First-principles data

Task: estimate the r2SCAN meta-GGA result for orthorhombic ordered Sc2Se2.5S0.5 [Fdd2].
Answer: mh* (harmonic average over directions) 0.366 m_0, VRH shear modulus G 36.28 GPa, polycrystalline Young's modulus (Hill) 88.66 GPa, highest Γ-point phonon frequency of the simulation cell 309.5 cm^-1, mixing energy relative to Sc2S3 and Sc2Se3 in the Fddd structure 3.290 meV/atom and Hill-averaged Poisson ratio 0.222

Q: What does r2SCAN meta-GGA give for tetragonal TlRbCs2Cl4 [I4/mmm]?
A: The mh* (harmonic average over directions) is 0.879 m_0 and the highest Γ-point phonon frequency of the simulation cell is 138.5 cm^-1.

Q: What does r2SCAN meta-GGA give for rhombohedral SnAl2SrO6 [R-3]?
A: The mh* (harmonic average over directions) is 1.932 m_0 and the highest Γ-point phonon frequency of the simulation cell is 649.5 cm^-1.

Q: What does DFT (PBEsol) give for hexagonal CdCaNH [P6_3mc]?
A: The mh* (harmonic average over directions) is 0.821 m_0, the VRH shear modulus G is 41.73 GPa, the polycrystalline Young's modulus (Hill) is 103.2 GPa, the elastic tensor component C11 is 150.8 GPa and the elastic tensor component C12 is 39.67 GPa.

Task: estimate the TASK result for BaSrSbCl [R3m].
Answer: mh* (harmonic average over directions) 0.865 m_0

Q: What does PBEsol+U give for cubic SnZn6O8 [Fm-3m]?
A: The mh* (harmonic average over directions) is 0.827 m_0, the VRH shear modulus G is 64.88 GPa, the polycrystalline Young's modulus (Hill) is 170.5 GPa, the elastic tensor component C11 is 215.3 GPa and the elastic tensor component C12 is 121.0 GPa.

Q: What does r2SCAN meta-GGA give for trigonal NaGeO6I [P312] (remark: doubtful)?
A: The mh* (harmonic average over directions) is 5.278 m_0.

Q: What does LAK give for cubic Rb3VO4 (rubidium orthovanadate) [P-43m] (remark: doubtful)?
A: The mh* (harmonic average over directions) is 2.543 m_0.

Task: estimate the r2SCAN meta-GGA result for trigonal PbK2Se2 [P-3m1] (remark: doubtful).
Answer: mh* (harmonic average over directions) 1.522 m_0

Task: estimate the DFT-LDA result for CsKH2Cl4 [I422].
Answer: mh* (harmonic average over directions) 1.085 m_0, VRH shear modulus G 6.02 GPa, polycrystalline Young's modulus (Hill) 16.41 GPa, elastic tensor component C11 26.87 GPa and elastic tensor component C12 22.65 GPa

Q: What does DFT (PBEsol) give for NaPS2 [R3m]?
A: The mh* (harmonic average over directions) is 0.658 m_0.

Q: What does BEEF-vdW give for orthorhombic ZnCd5S4Se2 [Pmm2]?
A: The mh* (harmonic average over directions) is 0.271 m_0.